Computed values

[PBEsol] Ba2SbVO6 in Pm: formation energy = -2.30 eV/atom
[LDA] niobium(IV) sulfide (NbS2) in P6_3mc, ultrathin sheet, 4L: work function = 5.57 eV